Calculated properties

Compound  System  Theory  Remark  Adsorption energy penalty vs. the clean surface (positive = weaker binding) [eV]
NH2 adsorbed on C6H6-precovered Mo(110) with 1.7 C6H6 per nm²  1.75 nm² cell  r2SCAN+rVV10//rev-vdW-DF2  the same calculation in rev-vdW-DF2 missed its lab check on clean surfaces; the clean surface's cell may differ in width  0.08
Ru(EtCp)2 adsorbed on Ru(0001) precovered with 7.5 NH per nm²  1.59 nm² cell  RPBE//rev-vdW-DF2  the same calculation in rev-vdW-DF2 missed its lab check on clean surfaces; it binds differently on the clean surface  -0.15